With HSEsol, we obtain for CsBiCl6 in F-43m a computed band gap of 1.87 eV. With r2SCAN+U, we obtain for NaCoVSiO6 in C2 (remark: the magnetic order is undecided) a largest atomic moment of 2.60 μB, a magnetisation of 0.30 T and a lead of parallel spins over the best other order of 0.0 meV per magnetic atom. Calculations on KAgC2O5 in C2/c with r2SCANh yield a magnetic moment of 0.00 μB per atom. With r2SCAN with independent particles and HSE06's gap, at long wavelengths, we obtain for LaB2O4Cl in C2 (gap: HSE06, wavelength: 589, thickness: 500) a long-wave refractive index by independent particles of 1.75 and a long-wave birefringence by independent particles of 0.043. With hybrid DFT (HSE06), we obtain for CsNaCd2Te3 in P222_1 a computed least direct gap of 1.87 eV. Calculations on Cs2FeCrS4 in Imm2 with DFT (r2SCAN) yield a formation energy of -1.16 eV per atom. Calculations on LiIr2Sn in Fm-3m with DFT (r2SCAN) yield a magnetic moment of 0.00 μB per atom. Calculations on Li5MnO3 in C2/m with DFT (PBE) yield a magnetic moment of 0.00 μB per atom. With HSE06 with spin-orbit coupling, we obtain for FeSi in Pm-3m a narrowing of HSE06's band gap by spin-orbit coupling of 0.00 eV. With DFT (PBE), we obtain for Zr5SnBi2 in C2/c a volume of 23.6 Å³ per atom. With DFT (r2SCAN), we obtain for Rb2NaNiO3 in Amm2 a volume of 18.1 Å³ per atom. Calculations on SmTlPb2 in Cmcm with DFT (r2SCAN) yield a volume of 29.8 Å³ per atom. With DFT (r2SCAN), we obtain for Sc2GaAl in Cmcm a volume of 19.4 Å³ per atom. Calculations on Co2Si5O12 in I-4 with r2SCAN+U yield a density of 2.88 g/cm³ and an energy above competing phases of 63 meV/atom. With DFT (r2SCAN), we obtain for BeMnO2 in Pna2_1 a formation energy of -2.39 eV per atom. Calculations on N2SeS2O2 in C2/c with r2SCAN+D4 yield a formation energy of -0.10 eV per atom.